{"formula": "Ga6TeSe2S3", "case": "freestanding sheet, uniaxial ε = +1.6% along the shortest lattice translation", "xc": "DFT (r2SCAN)", "mean distance to the nearest neighbour [Å]": 2.423, "height between the outermost atoms [Å]": 4.826, "shortest distance from Se to its first shell of neighbours [Å]": 2.437, "longest distance from Se to its first shell of neighbours [Å]": 2.449, "transverse strain in the plane [%]": -0.379}